At the HSE06 hybrid DFT level, the aluminum-iron pair (Al_Ga–Fe_Ga) in alpha-GaN (charge 0, spin 5/2, about C1 symmetry, nucleus: Ga with 4 N at 1.94 to 1.95 Å, 3.18 Å from the atom with the most spin, the lower in isotropic coupling's size of 2 such) (remark: the isotropic part lacks core polarization) shows a ⁶⁹Ga principal hyperfine coupling constant (smallest in magnitude) of 4.68 MHz, a middle principal value of A(⁶⁹Ga) by magnitude of 5.42 MHz and a principal value of A(⁶⁹Ga) with the greatest magnitude of 8.03 MHz.

According to HSE06 hybrid DFT, the zinc-lithium pair (Zn_Ga–Li_i) in monoclinic Ga2O3 (charge +1, spin 1/2, on the Ga site with 4 O at a mean 1.84 Å, about C1 symmetry, nucleus: Ga with 4 O at 1.82 to 1.88 Å, 3.12 Å from the atom with the most spin) (remark: the isotropic part lacks core polarization) has a ⁶⁹Ga principal hyperfine coupling constant (smallest in magnitude) of -32.0 MHz, a middle principal value of A(⁶⁹Ga) by magnitude of -33.7 MHz and a principal value of A(⁶⁹Ga) with the greatest magnitude of -34.5 MHz.